Simulation summary

We ran r²SCAN on YSc12Al3 in P4/mmm, No. 123 and found that its J_s is 0.098 T and its spin polarization ratio at the Fermi level is 13 %.

We ran r²SCAN on Na6AuF12 in P-1, No. 2 and found that its J_s is 0.045 T.